First-principles data

DFT-r2SCAN predicts that N-niobium(V) oxide in C2/m, no. 12 has an ε_inf of 4.88, a lowest optical phonon frequency of -83 cm⁻¹, a highest zone-centre vibrational frequency including the LO shift of 1017 cm⁻¹, a max. principal BEC of Nb of 10.28 e and a highest principal index of refraction of 2.29.
DFT-r2SCAN gives Zr2LiTe3 in R3m, no. 160 a D_calc of 6.41 g/cm^3, an atomisation energy per atom of 4.37 eV atom⁻¹ and a D(EF) of 0.568 per eV per atom.
DFT-HSE06 gives double perovskite Cs2AgInF6 in Fm-3m (remark: without LO-TO splitting) a highest Γ-point phonon frequency of 491 cm⁻¹.
DFT-PBEsol predicts that ZnF3 in I4/mcm has an enthalpy of formation of -1.64 eV atom⁻¹.
r²SCAN+rVV10 gives SnNa2Cl4 in Cmmm, no. 65 a V/N of 25.9 Å³/atom.
a calculation of effective masses (r²SCAN on HSE06's structure, without spin-orbit coupling) gives Al3Li5Si2P2 in P-4m2, no. 115 a hole effective mass in the lightest direction of 0.33 m_0, an effective hole mass mh* along the direction of largest mass of 0.57 m_0, a splitting between the top two valence bands at the VBM of 0.00 eV, a minimum energy separation to the next conduction band for states near the CBM of 0.02 eV, a minimum VB1–VB2 splitting over states near the VBM of 0.00 eV and an energy separation between the CBM and the opposite-spin conduction band edge of 0.00 eV.
r²SCAN, static, by perturbation theory predicts that Te2SeO7 in Pmn21, no. 31 has a powder average of the second-order non-linear coefficient d at zero frequency of 2.29 pm/V and a largest static nonlinear optical coefficient d for parallel polarisations of 3.80 pm/V.
r²SCAN+rVV10 gives HfLu2K2O6 in C2/m, no. 12 a net spin moment of 0.00 μB/atom.
DFT-r2SCAN predicts that K2NbO4H in Fdd2, no. 43 has an enthalpy of formation of -2.30 eV atom⁻¹.
DFT-r2SCAN predicts that TlInPb2 in P4/mmm has a D_calc of 10.24 g/cm^3, an energy above the lowest-energy combination of other phases of 27 meV per atom, an atomisation energy per atom of 2.52 eV atom⁻¹ and a D(EF) of 0.44 per eV per atom.
DFT-r2SCAN gives LiCd2Bi in P4/mmm a net spin moment of 0.00 μB/atom.
r²SCAN+rVV10 predicts that NaMn2AuP2 in I4mm has an average electron effective mass of 0.80 m_0.
DFT-HSE06 gives BAsO3 in Cc, no. 9 a calculated band-gap energy of 5.88 eV.
DFT-HSE06 predicts that In3IBr2 in Cmcm, no. 63 has a calculated band-gap energy of 1.31 eV.
DFT-r2SCAN predicts that yttrium titanium tantalate in P21/c, no. 14 has an ε_inf of 5.11, a lowest optical phonon frequency of 66 cm⁻¹ and a highest zone-centre vibrational frequency including the LO shift of 864 cm⁻¹.
r²SCAN+D4 predicts that Bi2AlSe4Br in C2/m has a V/N of 26.4 Å³/atom.
DFT-r2SCAN predicts that PtSiSb in P21/c, no. 14 (temperature: 300) has a r2SCAN Boltzmann-transport lattice thermal conductivity κl along the best-conducting direction at room temperature of 23.81 W m⁻¹ K⁻¹, a lattice thermal conductivity along the least conductive direction at room temperature (r2SCAN) of 15.76 W m⁻¹ K⁻¹, a r2SCAN anisotropy ratio (max/min) of the lattice thermal conductivity κL at room temperature of 1.5, an isotope-pure κph at room temperature, averaged over directions (BTE, r2SCAN) of 20.75 W m⁻¹ K⁻¹, a mode-averaged phonon linewidth normalized by frequency at room temperature with the r2SCAN meta-GGA of 0.5 % and a Γ_4ph/Γ_total of heat-carrying phonons at room temperature (r2SCAN, BTE) of 3 %.
DFT-r2SCAN predicts that WNbNaO6 in Cm, no. 8 (spin-restricted) has an enthalpy of formation of -2.53 eV atom⁻¹.
r²SCAN+rVV10 gives NbCuOCl4 in P1, no. 1 an enthalpy of formation of -1.61 eV atom⁻¹.
DFT-r2SCAN gives AuSr in Pm-3m, no. 221 an enthalpy of formation of -0.76 eV atom⁻¹.
DFT-r2SCAN predicts that GaInZnSe4 in I-4, no. 82 has an enthalpy of formation of -0.76 eV atom⁻¹.
r²SCAN+rVV10 gives TiCs2N2 in Ibam, no. 72 a V/N of 24.3 Å³/atom.
r²SCAN, of the electrons alone gives Ca(OCN)2 in C2/m a birefringence δ of 0.309 and an optical index n of 1.622.
DFT-PBEsol gives Ni2CaGe2 in I4/mmm, no. 139 a room-temperature resistivity of 17.6 μΩ-cm.